Calculated properties

Within r²SCAN+rVV10, Li₂ZnGaAlS₅ in C2 is found to have a calculated VBM–CBM gap of 3.60 eV. Within r²SCAN+rVV10, the (010) surface of PbBi2O4 in C2/m is found to have a specific surface energy of 0.25 J m⁻².